pristine W(110), reaction HfCp(NMe2)3 → Hf(C5H5)(NMe2)2* + NMe2* (HfCp(NMe2)3 = (cyclopentadienyl)tris(dimethylamido)hafnium) at a full inhibitor layer of thiophene (bound by thiophene → C4H4S*; 2.7 per nm²), 1.48 nm² periodic slab model; rev-vdW-DF2//r2SCAN+rVV10 (remark: not checked against measurements; other bonds change too); ΔE‡ relative to the separated reactants: 0.44 eV; reaction barrier from the adsorbed state: 1.30 eV; ΔE_TS = E_TS(with inhibitor) − E_TS(without inhibitor), best site on each surface: 2.82 eV; reaction energy from the separated reactants to the adsorbed products: -0.71 eV
a-InGaZnO₄ model prepared by cooling at 3 K/ps, O atom (bonded to 1 In, 1 Ga and 1 Zn; 3.91 Å from the defect) at interstitial H (charge -1; as a hydroxyl; nearest metals Ga at 2.3 Å, Zn at 2.5 Å, Zn at 2.6 Å, In at 3.0 Å and Zn at 3.1 Å); LAK on r2SCAN geometries (remark: such values missed their lab check; a learned potential made the glass; it may ionize in a larger cell; metals trap two of the electrons, and in HSE06 such forms are almost never as stable as charge +1); ¹⁷O quadrupolar coupling constant C_Q: 5.18 MHz
wurtzite GaN with Sc on 25% of the cation sites, (0001) film at -2% biaxial strain, one quasi-random Ga36Sc12N48 cell, uniform polarization reversal through the layered hexagonal structure; r2SCAN+rVV10 (remark: not checked against measurements); energy barrier to polarisation reversal, ΔE_b: 508.1 meV per formula unit; E_reversed − E_initial (dopants fixed in place): 1.7 meV per formula unit
a single Cu adatom on Mo(110) with Pt in a quarter of its top layer; PBEsol (remark: not checked against measurements; the added element's arrangement is assumed); minimum activation energy for surface diffusion by hopping: 0.443 eV; activation energy for adatom exchange with a surface atom: 0.874 eV
initially bare Pt(111), after adsorbing 1.2 I per nm², 0.80 nm² cell; r2SCAN+rVV10 (remark: r2SCAN+rVV10's magnetism here may be an artefact); broken backbonds per supercell: 0.0
H atom loss from gas-phase HfHF₃⁻ to give HfF₃⁻; ωB97M-V//ωB97X-D3(BJ) (remark: not checked against measurements); ΔE of dissociation at 0 K: 2.41 eV
Co(tmeda)Cl₂* + AlH(CH₃)₂* → Co(tmeda)Cl* + AlH(CH₃)₂Cl* on the Al/Co-terminated CoAl(110) surface, tmeda: tetramethylethylenediamine; harmonic transition-state theory on RPBE//rev-vdW-DF2 (remark: may include the slab's own magnetism; only an estimate, as no saddle converged; further bonds break past the saddle); 200 °C forward rate constant per site at unit coverages, log10(k/s⁻¹): 4.6; 300 °C forward rate constant per site at unit coverages, log10(k/s⁻¹): 5.7; 400 °C forward rate constant per site at unit coverages, log10(k/s⁻¹): 6.4
the reaction CH3OH* → CH3O* + H* on Co/Si-terminated CoSi2(110); r2SCAN+rVV10//rev-vdW-DF2 (remark: not checked against measurements); reaction energy with each species adsorbed separately: -1.06 eV
cubic zirconium trialuminide [Pm3̄m, #221], chlorine at an interstitial site; r2SCAN + defect scattering theory (remark: not checked against measurements); specific residual resistivity (dilute limit): 16.4 μΩ cm per at.%
single Ne atom on a freestanding 1H-WS₂ monolayer with one S vacancy in the top surface; r2SCAN+rVV10; ZPE correction to the energy of the transition state for passing through, relative to the free gas: 0.060 eV
acid ionization [PtCl₂(OH)₂(H₂O)₂](aq) ⇌ H⁺(aq) + [PtCl₂(OH)₃(H₂O)]⁻(aq); ωB97M-V/SMD//B3LYP-D4 with no outer waters and a literature proton hydration energy (remark: this method missed its lab check; the method's mean absolute error on like measurements is 4.1 log units); acid dissociation exponent at 25 °C: 1.3; Δ_rG° at 25 °C: 7.6 kJ/mol
amorphous Si₃N₄, surface groups: 4.3 NH₂/nm² + 4.3 NH/nm², reaction N-H* + HfCl4 → N-HfCl3* + HCl at a full inhibitor layer of benzotriazole (bound by benzotriazole + NH2* → C6H4N3* + NH3; 3.4 per nm²), less one molecule per cell,, 10 Pa gas pressure, 1.16 nm² cell; transition-state theory on ωB97M-V//r2SCAN+rVV10 (remark: not checked against measurements; from a constrained structure, not a true saddle; its edge-sharing tetrahedra may be unusually reactive; one patch of a glass that a learned potential made; the slab has a lower form; with estimated vibrations); log10 of the net turnover frequency in s⁻¹ at 150 °C, neglecting competing reactions: -2.8; log10 of the net turnover frequency in s⁻¹ at 250 °C, neglecting competing reactions: 0.3; log10 of the net turnover frequency in s⁻¹ at 350 °C, neglecting competing reactions: 0.6
m-Hf₀.₅Zr₀.₅O₂ (010) slab in vacuum (P21/c, 6 cation layers), cations ordered in alternating Hf and Zr planes, 1 HF per surface, in-plane cell area 27 Å²; r2SCAN+rVV10 (remark: not checked against measurements; sensitive to the arrangement of H; the k-mesh can miss a band edge); mean ionization potential (IP) of the top and bottom surfaces: 7.88 eV; EA (average of both surfaces): 3.42 eV; calculated E_gap (counting any surface states): 4.46 eV
ZnEt2 adsorbed on a free sheet of graphene, adsorbed without dissociation, 0.77/nm²; rev-vdW-DF2//r2SCAN+rVV10 (remark: not checked against measurements); adsorption energy E_ads (negative = exothermic): -0.47 eV
gas-phase dissociative electron attachment e⁻ + GaCl(NMe2)2 → GaCl(NMe2)⁻ + NMe2; ωB97M-V//ωB97X-D3(BJ) (remark: not checked against measurements); E_th (thermochemical, 0 K): 0.69 eV
cubic aluminum arsenide [F4̄3m, #216], under (111)[11̄0] shear, all other stress components relaxed; r2SCAN; ε_⊥ (normal to the slip plane) at shear strain γ = 1.4%: 0.0 %; ε_⊥ (normal to the slip plane) at shear strain γ = 3.5%: 0.0 %; ε_⊥ (normal to the slip plane) at shear strain γ = 7%: 0.0 %; ε_⊥ (normal to the slip plane) at shear strain γ = 10.5%: 0.1 %; ε_⊥ (normal to the slip plane) at shear strain γ = 14%: 0.1 %; ε_⊥ (normal to the slip plane) at shear strain γ = 17.5%: 0.1 %